Task: estimate the r2SCAN+rVV10 result for P42/nmc tetragonal ZrO2, Ba on 3.12% of cation sites, compensating O vacancies on 1.56% of O sites (polar-phase (001) in-plane lattice, ε∥ = 0%, this phase in its lowest-energy epitaxial orientation, single quasirandom Zr31BaO63 supercell).
Answer: average Bader charge of Ba 1.53 e, average Bader charge of Zr 2.69 e and average Bader charge of O -1.35 e

Task: estimate the r2SCAN+rVV10 result for the etch step *AgCl + *Cl → AgCl2(g) (the Ag is an adatom, and takes Cl from the terrace) on Ag(111) with 0.9 Cl per nm² on its terrace (1.15 nm² cell) (remark: the saddle may be that of another motion).
Answer: net Bader charge on the reacting Cl atom at the saddle point -0.57 e

Task: estimate the RPBE//rev-vdW-DF2 result for Mo(CH3NCH2)(ads) → Mo(ads) + CH3NCH2(ads) on Mo(321) (remark: this method puts whole depositions too far uphill).
Answer: surface reaction energy ΔE, each adsorbate in its own cell 0.12 eV

Q: What does PBEsol ΔSCF on r2SCAN+rVV10 geometries give for an O atom (bonded to N, and to Ru of the surface) of intact adsorbed N2O on clean Ru(0001) (surface coverage 0.99 nm⁻²) (remark: at best metastable, as a reacted form is lower)?
A: The O 1s BE (vs. EF, one-point calibration to experiment) is 530.38 eV.

Q: What does harmonic transition-state theory on RPBE//rev-vdW-DF2 give for the surface reaction CH2CHCHCH2O_ads → CH2CHCHCH2_ads + O_ads on single-crystal Ir(211)?
A: The log10 of the forward rate constant in s⁻¹ at 200 °C is 2.5, the log10 of the forward rate constant in s⁻¹ at 300 °C is 4.5, the log10 of the forward rate constant in s⁻¹ at 400 °C is 5.9 and the base-10 logarithm of the per-site reverse rate constant in s⁻¹ at 300 °C and unit coverages is -3.2.

Q: What does DFT-LDA give for strontium- and titanium-codoped wurtzite AlN, with 25% and 25% of cation sites occupied, respectively (zero pressure, one Al24Sr12Ti12N48 SQS) (remark: the same calculation in r2SCAN+rVV10 missed its lab check)?
A: The in-plane optical dielectric constant (perpendicular to c) is 6.33 and the high-frequency relative permittivity ε∞ along c is 6.38.

Task: estimate the PBEsol on HSE06 geometries result for interstitial titanium in gallium(III) nitride (charge +3, spin 1/2, about Cs symmetry, nucleus: Ga with 4 N at 1.84 to 2.04 Å and 1 Ti at 2.51 Å, 2.51 Å from the atom with the most spin, mean of 2 alike) (remark: the isotropic part lacks core polarization).
Answer: Fermi contact term for ⁶⁹Ga -4.37 MHz and dipolar hyperfine coupling T(⁶⁹Ga) (A∥ = A_iso + 2T) 1.58 MHz

Task: estimate the ωB97X-D3(BJ) result for gaseous FeCl2(CO)2⁺ (sextet, cation of: dicarbonyldichloroiron) (remark: a ground state's spin is unsure).
Answer: r(Fe-Cl) (center to ligand) 2.083 Å, r(Fe-C) (center to ligand) 2.226 Å, C–Fe–C valence angle 108 deg, angle C-Fe-Cl 106 deg and Cl–Fe–Cl valence angle 125 deg

Q: What does PBE0-D3(BJ)//ωB97X-D3(BJ) give for the gas-phase dissociative electron attachment e⁻ + GaMe2(NHtBu) → GaMe2⁻ + NHtBu (remark: not checked against measurements)?
A: The thermodynamic threshold energy at 0 K is 2.66 eV.

Q: What does r2SCAN + T-matrix and Boltzmann transport give for Sb on Zn's site in ZnInGaO4 (space group R3m) (ordered model, charge +1, no free-carrier scattering, averaged over directions) (remark: this method missed its lab check on dopants that give free carriers; the defect's scattering is probably a little low; the real, disordered material conducts heat much less well)?
A: The n_defect for a 10% reduction in κL at 300 K is 3.6e+18 per cm³ and the n_defect for a 50% reduction in κL at 300 K is 1e+20 per cm³.

Task: estimate the LAK result for orthorhombic Ca2Zn3Sn6 (space group Cmcm) (after r2SCAN structural relaxation, unit cell with c < a < b).
Answer: specific Sharvin conductance, (111) plane 0.241 ×10¹⁵ S/m²

Task: estimate the r2SCAN+rVV10//rev-vdW-DF2 result for surface-bound SiClI on PtSi (011) in the b < a < c axis setting, Si-terminated (remark: the same calculation in rev-vdW-DF2 missed its lab check).
Answer: E_f (vs. HCl(g), SiH4(g), HI(g), H2(g)) -2.38 eV

Task: estimate the RPBE-D3//r2SCAN+rVV10 result for SiH3Cl adsorbed on bare Si(100), with buckled dimers (p(2×2)) (coverage 0.85 per nm², intact) (remark: the same calculation in r2SCAN+rVV10 missed its lab check; at best metastable, as a reacted form is lower in r2SCAN+rVV10).
Answer: binding energy to the surface (negative if bound) -0.35 eV

Task: estimate the r2SCAN-D4//ωB97X-D3(BJ) result for the reaction Si2F6(g) + e⁻ → SiF3SiF2⁺(g) + F(g) + 2e⁻ (parent molecule: hexafluorodisilane) (remark: not checked against measurements).
Answer: thermodynamic threshold energy at 0 K 15.04 eV

Q: What does DFT (PBEsol) give for O-doped wurtzite Al0.75Sc0.25N with O on 12.5% of anion sites and charge-compensating vacancies on 4.17% of cation sites (zero pressure, one Al34Sc12N42O6 SQS) (remark: the same calculation in HSE06 missed its lab check)?
A: The calculated energy gap (counting any defect levels) is 2.84 eV.

Task: estimate the ωB97M-V/SMD//B3LYP-D4 with no outer waters result for [Au(C3H3O4)(OH)(H2O)2]⁺(aq) (square planar, singlet, ligand bound by 1 carboxyl O, protonated at carboxyl O; ligand, in any protonation state: malonate).
Answer: Au–ligand Wiberg bond order (carboxyl O donor) 0.48, WBI(Au–OH) 0.60, lowest Au–O(H2O) WBI 0.28 and max Wiberg BO for Au–aqua bonds 0.30